pristine Rh(111), surface Rh atom (bonded to 9 Rh, and to C of the adsorbate; 0.1 Å above the adsorbate-free surface's top heavy atom; one of 2 alike) beside intact adsorbed CF2, areal coverage of 1.01 per square nanometer
functional: r2SCAN on r2SCAN+rVV10 geometries
Bader charge on Rh in the ground state: 0.04 e
q_Bader(Rh) with the core hole (hole charge included): -0.08 e